{"compound": "HgS", "space_group": "P63mc", "experiment": "HgS (trigonal, red, P3121): density = 8.1 g/cm³ (293 K)", "method": "PBEsol", "density ρ [g cm⁻³]": 7.564, "mean distance to the closest neighbouring atom [angstrom]": 2.549, "cell length a [angstrom]": 4.165, "lattice parameter c [angstrom]": 13.60, "mean Hg-site bond distance (CN = 4) [angstrom]": 2.550}
{"compound": "NbTi2N3", "space_group": "P-3m1", "method": "PBEsol", "density ρ [g cm⁻³]": 6.574, "mean distance to the closest neighbouring atom [angstrom]": 2.117, "cell length a [angstrom]": 3.006, "lattice parameter c [angstrom]": 7.444, "mean Ti-site bond distance (CN = 6) [angstrom]": 2.110}
{"compound": "BiAgKCsBr6", "space_group": "F-43m", "system": "+2.25% biaxial strain in the (110) plane", "method": "PBEsol", "density ρ [g cm⁻³]": 4.537, "mean distance to the closest neighbouring atom [angstrom]": 2.990, "minimum first-shell coordination distance d_min of K [angstrom]": 3.853, "longest K bond length in the first coordination shell [angstrom]": 4.032, "strain perpendicular to the (110) plane [%]": -2.305}
{"compound": "AlBSb2", "space_group": "R3m", "method": "r2SCAN", "density ρ [g cm⁻³]": 4.902, "mean distance to the closest neighbouring atom [angstrom]": 2.398, "cell length a [angstrom]": 4.032, "lattice parameter c [angstrom]": 20.31, "average distance from the Sb site to the atoms in its nearest-neighbour shell [angstrom]": 2.455}
{"compound": "LiOH", "space_group": "P21/m", "experiment": "LiOH (P4/nmm): density = 1.46 g/cm³", "method": "PBE+D3(BJ)", "density ρ [g cm⁻³]": 1.878, "mean distance to the closest neighbouring atom [angstrom]": 1.297, "cell length a [angstrom]": 2.859, "unit-cell edge length b [angstrom]": 3.005, "lattice parameter c [angstrom]": 5.049, "β (conventional cell) [°]": 102.4}
{"compound": "Ga2SeS", "space_group": "R3m", "method": "PBE+D3(BJ)", "remark": "doubtful", "density ρ [g cm⁻³]": 4.536, "lattice parameter c [angstrom]": 23.43}
{"compound": "CuPbCeO4", "space_group": "I4mm", "method": "r2SCAN", "density ρ [g cm⁻³]": 7.762, "mean distance to the closest neighbouring atom [angstrom]": 2.164, "cell length a [angstrom]": 3.882, "lattice parameter c [angstrom]": 13.48, "mean Pb-site bond distance (CN = 8) [angstrom]": 2.832}
{"compound": "ordered ZnGe0.25Si0.75As2", "space_group": "P-4", "method": "LDA", "density ρ [g cm⁻³]": 4.996, "mean distance to the closest neighbouring atom [angstrom]": 2.377, "cell length a [angstrom]": 5.564, "lattice parameter c [angstrom]": 10.93, "average distance from the As site to the atoms in its nearest-neighbour shell [angstrom]": 2.388}